We ran PBEsol on r2SCAN geometries on one impact of a neutral 15 eV Ar atom on bare Si(100), with buckled dimers (p(2×2)) (incident along the normal, aimed at a point 0.1 Å from the middle of the widest gap between the top atoms, on a line that passes 2.00 Å from Si 1.4 Å below the top and 0.10 Å from Si 2.7 Å below the top, slab at 0 K, at the moment of the greatest force on the projectile) (remark: not checked against measurements; one trajectory, not a mean) and found that its relative potential energy (reference: substrate at rest, projectile far from the surface) is 8.46 eV. When one impact of a neutral 8 eV He atom on clean W(100) (incident along the normal, on a line that passes 1.27 Å from W at the top and 1.01 Å from W 1.5 Å below the top, slab at 0 K, at the moment of the greatest force on the projectile) is calculated with RPBE on r2SCAN geometries (remark: not checked against measurements; one trajectory, not a mean), the relative potential energy (reference: substrate at rest, projectile far from the surface) is 4.73 eV. We ran r2SCAN+rVV10 on r2SCAN geometries on one impact of a neutral 5 eV H atom on clean Mo(110) (incident along the normal, aimed at a point 0.1 Å from the highest Mo atom, on a line that passes 0.10 Å from Mo at the top and 1.47 Å from Mo 2.1 Å below the top, slab at 0 K, at the moment of the greatest force on the projectile) (remark: not checked against measurements; one trajectory, not a mean; leaves out the loss to the electrons, which may be larger) and found that its relative potential energy (reference: substrate at rest, projectile far from the surface) is 4.93 eV. We ran RPBE on r2SCAN geometries on one impact of a neutral 4 eV Xe atom on clean Pt(111) (incident at 45° from the normal, on a line that passes 1.69 Å from Pt at the top and 0.41 Å from Pt at the top, slab at 0 K, at the moment of the greatest force on the projectile) (remark: not checked against measurements; one trajectory, not a mean) and found that its relative potential energy (reference: substrate at rest, projectile far from the surface) is 2.08 eV. We ran RPBE on r2SCAN geometries on one impact of a neutral 25 eV Ar atom on monolayer of MoS2 (incident along the normal, aimed at a point 0.1 Å from the middle of the widest gap between the top atoms, on a line that passes 1.73 Å from S at the top and 1.87 Å from S at the top, slab at 0 K, at the moment of the greatest force on the projectile) (remark: not checked against measurements; one trajectory, not a mean) and found that its relative potential energy (reference: substrate at rest, projectile far from the surface) is 11.46 eV. We ran r²SCAN on one impact of a neutral 14 eV Ar atom on graphite (0001) (incident at 60° from the normal, on a line that passes 1.80 Å from C at the top and 0.95 Å from C at the top, slab at 0 K, at the moment of the greatest force on the projectile) (remark: not checked against measurements; one trajectory, not a mean) and found that its relative potential energy (reference: substrate at rest, projectile far from the surface) is 2.98 eV. When one impact of a neutral 50 eV Ar atom on clean ($\bar{1}$11) surface of monoclinic HfO$_{2}$ (incident along the normal, on a line that passes 0.80 Å from O 1.2 Å below the top and 1.59 Å from Hf 1.2 Å below the top, slab at 0 K, at the moment of the greatest force on the projectile) is calculated with r2SCAN+rVV10 on r2SCAN geometries (remark: not checked against measurements; one trajectory, not a mean), the relative potential energy (reference: substrate at rest, projectile far from the surface) is 21.17 eV. We ran RPBE on r2SCAN geometries on one impact of a neutral 25 eV H atom on rearranged form of amorphous SiO2 with F (incident along the normal, aimed at a point 0.1 Å from the highest Si atom, on a line that passes 0.89 Å from F 0.8 Å above the top and 0.10 Å from Si 0.4 Å below the top, slab at 0 K, at the moment of the greatest force on the projectile) (remark: not checked against measurements; one trajectory, not a mean; a learned potential made the glass) and found that its relative potential energy (reference: substrate at rest, projectile far from the surface) is 18.85 eV. We ran RPBE on r2SCAN geometries on one impact of a neutral 25 eV Ar atom on rearranged NH$_{2}$/NH-functionalized a-Si$_{3}$N$_{4}$ surface (incident along the normal, aimed at a point 0.1 Å from the highest Si atom, on a line that passes 0.60 Å from H 0.7 Å above the top and 0.66 Å from N at the top, slab at 0 K, at the moment of the greatest force on the projectile) (remark: not checked against measurements; one trajectory, not a mean; a learned potential made the glass) and found that its relative potential energy (reference: substrate at rest, projectile far from the surface) is 7.90 eV.